Calculated properties

Calculations on BaAu6Sb4 [P-6] with r2SCAN yield a Ba 5p orbital occupancy per atom of 6.0, a mean energy of the filled barium 5p states measured from the Fermi level of -14.23 eV, an Au 5d orbital occupancy per atom of 9.7, a mean energy of the filled gold 5d states measured from the Fermi level of -4.80 eV, a Sb 5s orbital occupancy per atom of 1.8 and a mean energy of the filled antimony 5s states measured from the Fermi level of -9.59 eV.

With r2SCAN, we obtain for Pu2Ir3Zn [R-3m] an unscreened plasma frequency of 2.35 eV, an rms band velocity at the Fermi level of 1.72 ×10⁵ m/s, a product of resistivity and mean free path of 17.5 ×10⁻¹⁶ Ω m², a lowest free-carrier plasma energy of 2.27 eV, a maximum plasma frequency of 2.50 eV and a resistivity–mean free path product along the best axis of 16.4 ×10⁻¹⁶ Ω m².

With r2SCAN, we obtain for Zr2V3Ni [R-3m] a stiffness coefficient c11 of 178 GPa, a stiffness coefficient c12 of 95.1 GPa, a stiffness coefficient c13 of 106 GPa, a stiffness coefficient c33 of 258 GPa, a stiffness coefficient c44 of 50.7 GPa and a stiffness coefficient c14 of -2.1 GPa.

With r2SCAN, we obtain for Ti2CrB2 [P4/mbm] a calculated energy band gap of 0.00 eV.

With r2SCAN+U, we obtain for MgMnSiO5 [P-1] a modulus of elasticity in shear of 83.9 GPa, a Young's modulus of 207 GPa, a Poisson's ratio (μ) of 0.23, a ρ of 3.94 g/cm^3, a B of 105 GPa and a Ranganathan–Ostoja-Starzewski anisotropy index of 2.0.

Calculations on Y2Ag3 [I4/mmm] with r2SCAN yield a real dielectric function ε_1(633 nm) of -3.2 and an imaginary part of the dielectric constant at a wavelength of 633 nm of 12.

With r2SCAN, we obtain for trigonal Y2O2S a stiffness coefficient c11 of 215 GPa, a stiffness coefficient c12 of 91.6 GPa, a stiffness coefficient c13 of 79.0 GPa, a stiffness coefficient c33 of 211 GPa, a stiffness coefficient c44 of 82.6 GPa and a stiffness coefficient c14 of 5.8 GPa.

With r2SCAN, we obtain for CoMo2S4 [C2/c] a stiffness coefficient c46 of 20.9 GPa.

With r2SCAN, we obtain for MgTi2FeIr2Al2 [P-4m2] an abs(C_Q) for Al of 0.774 MHz and a highest Al NQR frequency of 0.215 MHz.

Calculations on Ba2NiO4 [I4/mmm] with r2SCAN+U yield a m(Ni) of 1.03 μ_B.

With r2SCAN, we obtain for Pr3UO6Cl3 [P63/m] an average Bader volume per Pr atom of 17.1 Å^3, an average Bader volume per U atom of 14.0 Å^3, an average Bader volume per O atom of 12.4 Å^3 and an average Bader volume per Cl atom of 25.9 Å^3.

With r2SCAN, we obtain for VW2Al [Ama2] a real dielectric function ε_1(633 nm) of 5.1 and an imaginary part of the dielectric constant at a wavelength of 633 nm of 29.

With r2SCAN, we obtain for Au4In2Sn [R-3m] an E_f of -0.13 eV/atom.

Calculations on YAuIn3 [I4mm] with r2SCAN yield a modulus of elasticity in shear of 28.2 GPa, a Young's modulus of 74.8 GPa, a Poisson's ratio (μ) of 0.32, a ρ of 8.61 g/cm^3, a B of 70.9 GPa and a Ranganathan–Ostoja-Starzewski anisotropy index of 0.23.

With r2SCAN, we obtain for CaMg2Cu2Ge2 [R-3m] an EFG V_zz (Ca) of -0.30 ×10²¹ V/m², a quadrupole asymmetry parameter for calcium of 0.00, an abs(C_Q) for Ca of 0.300 MHz, a highest Ca NQR frequency of 0.064 MHz, an EFG V_zz (Mg) of 0.50 ×10²¹ V/m² and a quadrupole asymmetry parameter for magnesium of 0.00.

Calculations on PdVTe6 [P-1] with r2SCAN+rVV10 yield a Pd 4d partial density of states at the Fermi level per eV per Pd atom of 0.21, a V 3d partial density of states at the Fermi level per eV per V atom of 0.73, a Te 5s partial density of states at the Fermi level per eV per Te atom of 0.019 and a Te 5p partial density of states at the Fermi level per eV per Te atom of 0.35.